EAM (force field) run on Fe2CoPt3 (P2/m) finished: bulk modulus = 220 GPa
DFT (LDA) run on W2Ru3Ir3 (P-6m2), neutral tungsten-on-ruthenium antisite defect (WRu), 24 atoms per supercell finished: density of states within about 0.4 eV of the Fermi level = 0.645 states/eV per atom
vdW-DF-cx run on MoRuAl4 (Cmmm), (010) surface, 8.5 Å film finished: calculated band gap = 0.00 eV
vdW-DF-cx run on Ag2CdGeSeTe3 (Ama2) (remark: doubtful: it includes the strain energy of another functional's geometry) finished: energy of formation = -0.06 eV per atom
r²SCAN+D3(BJ) run on MoReSn2S8 (P-6m2) finished: density of states within about 0.4 eV of the Fermi level = 0.221 states/eV per atom
DFT-PBEsol run on IrIn2O6 (Pnnm), neutral indium-site vacancy (VIn), 36-atom cell, chemical potentials of the pure elements finished: defect formation energy = 5.73 eV
DFT (r2SCAN) run on Y2Pd9Te (P4/mmm), scandium-for-yttrium substitution (ScY), sublattice concentration 1/4 finished: lattice constant a = 4.061 Å, lattice constant c = 12.23 Å, mean distance from the doped site to its 12 nearest neighbours = 2.840 Å, change in volume per atom = -1.083 %
DFT-PBEsol run on Nb4Cu3 (Cmmm) finished: density of states within about 0.4 eV of the Fermi level = 0.882 states/eV per atom
DFT (r2SCAN) run on Na5CuO2S (P4/mmm), silver-for-copper substitution (AgCu), sublattice concentration 1/4 finished: substitution energy = 0.80 eV
PET-MAD-S 1.6+D3(BJ) (machine-learned potential) run on CdZn2SSe2 (I-4m2) finished: bulk modulus = 63 GPa
DFT (r2SCAN) run on Au6Ag5Cu (Immm), neutral interstitial gold (Au_i), 36 atoms per supercell finished: largest shift of a host atom = 2.673 Å
hybrid DFT (HSE06) run on Sr2CaPt8Pd (C2/m), neutral platinum-site vacancy (VPt) (6-fold site), 36 atoms per supercell finished: density of states within about 0.4 eV of the Fermi level = 0.458 states/eV per atom
DFT (r2SCAN) run on CdHgZn2Se4 (Pm), neutral Zn vacancy (site 2 of 2), 32-atom cell finished: mean outward shift of the defect site's first shell of neighbours = -0.049 Å, largest shift of a host atom = 0.235 Å
DFT (r2SCAN) run on Si6C (R3m), neutral Si interstitial, 42-atom cell finished: largest shift of a host atom = 0.925 Å
DFT (r2SCAN) run on RuRh5Pd2 (I4/mmm), neutral palladium-on-rhodium antisite defect (PdRh) (next to 4 Pd, 6 Rh and 2 Ru), 32 atoms per supercell finished: density of states within about 0.4 eV of the Fermi level = 1.254 states/eV per atom
DFT-PBEsol run on MgCd2Hg2Te5 (Cm), antimony-for-cadmium substitution (SbCd) (site 2 of 2), sublattice concentration 1/6 (remark: doubtful) finished: calculated widest gap near the Fermi level = 0.209 eV
r²SCAN-L run on rocksalt HfN, gallium-for-hafnium substitution (GaHf), sublattice concentration 1/16 (remark: doubtful: it includes the strain energy of another functional's geometry) finished: substitution energy = 4.31 eV
HSE12 run on Ru2CuAl3 (P4/nmm), neutral aluminum-site vacancy (VAl) (8-fold site), 24 atoms per supercell finished: density of states within about 0.4 eV of the Fermi level = 0.224 states/eV per atom
TASK run on U4Si2Ge2O15N (P1) finished: largest spin moment on one atom = 1.923 μB
MS-B86bl run on Sc3P2 (Pnma) finished: density of states within about 0.4 eV of the Fermi level = 0.677 states/eV per atom
B3PW91 run on Al2S2Se (I41md) finished: calculated widest gap near the Fermi level = 4.285 eV, calculated gap between filled and empty levels = 4.285 eV
r²SCAN+SOC run on PdAuAgIn (I-4m2), (100) surface plane, 4.2 Å thick film finished: calculated band gap = 0.00 eV
r²SCAN+rVV10 run on RbCl2F (P4/mmm), (110) surface plane, 16.8 Å thick film finished: calculated band gap = 2.71 eV
DFT (r2SCAN) run on Ti7Co3 (P63mc), neutral titanium-site vacancy (VTi) (site 1 of 3), 40 atoms per supercell finished: mean outward shift of the defect site's first shell of neighbours = -0.680 Å, largest shift of a host atom = 0.680 Å
DFT (r2SCAN) run on MgZr2 (C2/m), hafnium-for-zirconium substitution (HfZr), sublattice concentration 1/24 finished: substitution energy = 0.02 eV
DFT (r2SCAN) run on Hg2Zn4S2Te3Se (Cm) (remark: doubtful: it includes the strain energy of another functional's geometry) finished: energy of mixing from HgZn2SSe2 and HgZn2STe2 in the P3m1 structure = 2.009 meV/atom
MACE-MPA-0 (machine-learned potential) run on Na10SrSn12 (I-43m), neutral hydrogen in an interstitial position (H_i), 46-atom cell, chemical potentials of the pure elements finished: defect formation energy = 0.48 eV
hybrid DFT (HSE06) run on LaRh4Sn6 (I-42m), (001) surface, 9.6 Å film (remark: doubtful: it includes the strain energy of another functional's geometry) finished: surface energy = 1.14 J/m²
hybrid DFT (HSE06) run on Ba3Ag5 (Cmcm) finished: calculated band gap = 0.00 eV
DFT-PBEsol run on Mg2IrAl3 (P63/mmc), (10-10) surface plane, 9.1 Å thick film finished: work function = 3.87 eV
WC run on Ca2LaGa6 (P6/mmm) finished: calculated band gap = 0.00 eV
HSE06+D3 run on B4TeSe3S4 (P1) finished: density = 2.898 g/cm³, mean distance to the nearest neighbour = 1.865 Å, lattice constant a = 6.071 Å, lattice constant b = 6.911 Å, lattice constant c = 8.461 Å, mean distance from Se to its nearest neighbour = 1.915 Å